Computed values

Crystal, Space group, System, Functional, Remark, Result
Ba₃Ta₂O₇, "I4/mmm, #139", -, r2SCAN meta-GGA, -, current spin polarization P (majority minus minority) 0.00 %; smallest principal value of the plasma frequency tensor 1.30 eV; plasma frequency maximized over polarization directions 4.05 eV; ρλ product 24.1 10⁻¹⁶ Ω m²; resistivity–mean free path product along the most favorable axis 17.0 10⁻¹⁶ Ω m²; ρ × λ (worst-case axis) 145.1 10⁻¹⁶ Ω m²
CoZn₃, "P6̄m2, #187", "double counting: fixed, bands: r2scan, kelvin: 600", "r2SCAN+DMFT at 600 K with a fixed double counting, paramagnetic, with an assumed rate for phonons", with mostly assumed scattering, electrical resistivity at 600 K from dynamical mean-field theory 25 μΩ cm
Cs₃TaO₄, "P6₃mc, #186", -, PBE0, -, "calculated smallest direct band-gap energy Eg,dir 5.00 eV; D_calc 4.77 g/cm^3; energy above the convex hull of competing phases 18 meV atom⁻¹"
Ta₅W₄B₂(103), "P4/mbm, #127", -, r2SCAN meta-GGA, -, E_surf 3.03 J/m2